At the DFT (PBEsol) level, CsB2F7 (space group P-1, No. 2) shows a volume of 17.7 Å^3/atom.
According to DFT (r2SCAN), the scandium ruthenium silicide ScRu2Si2 (space group Pbcm, No. 57) (nonmagnetic calculation) has a volume of 14.6 Å^3/atom.
According to DFT (r2SCAN), the cesium zirconium molybdenum oxide Cs2ZrMo3O12 (space group R32, No. 155) has a volume of 16.2 Å^3/atom.
At the DFT (r2SCAN) level, the calcium vanadium oxide Ca2V3O5 (space group P42/m, No. 84) shows a volume of 11.3 Å^3/atom.